DFT results

When SrLiP (No. 189) (on the lattice of LiBaP) is calculated with r2SCAN+rVV10, the calculated lowest direct bandgap is 1.821 eV.

We ran PET-OMAD-S (machine-learned potential) on chalcopyrite MgSiP2 (I-42d) and found that its formation energy from the elements is -0.41 eV/atom.